Computed values

## adsorbate-free Rh (111) facet, Cl atom (in Cl3Ti; bonded to Ti, and to Rh of the surface; one of 2 alike) of the adsorbed product of the step TiCl4 → TiCl3* + Cl*, coverage 1.01 per nm²
r2SCAN+rVV10 results
remark: the product may have lower forms
chlorine–titanium bond length: 2.31 Å
bond length between adsorbate Cl and surface Rh: 2.44 Å
Δz above the uppermost heavy atom of the adsorbate-free surface: 2.5 Å

## pristine monoclinic HfO2(-111), Cl atom (bonded to Ti, and to Hf of the surface; one of 3 alike) of intact adsorbed TiCl4, coverage 0.76 per nm²
r2SCAN+rVV10 results
chlorine–titanium bond length: 2.39 Å
bond length between adsorbate Cl and surface Hf: 2.73 Å
Δz above the uppermost heavy atom of the adsorbate-free surface: 1.8 Å

## bare TiN(100) surface, Cl atom (bonded to Ti of the surface) of reacted HCl (split into Cl (on Ti) and H (on Ti)), coverage 0.86 per nm²
r2SCAN+rVV10 results
remark: other products may be lower
bond length between adsorbate Cl and surface Ti: 2.33 Å
Δz above the uppermost heavy atom of the adsorbate-free surface: 2.4 Å

## bare TiO2 anatase (101) surface, Cl atom (bonded to Ti of the surface) of the adsorbed product of the step HfCl4 → HfCl3* + Cl*, coverage 0.86 per nm²
r2SCAN+rVV10 results
remark: the product may have lower forms
bond length between adsorbate Cl and surface Ti: 2.22 Å
Δz above the uppermost heavy atom of the adsorbate-free surface: 1.6 Å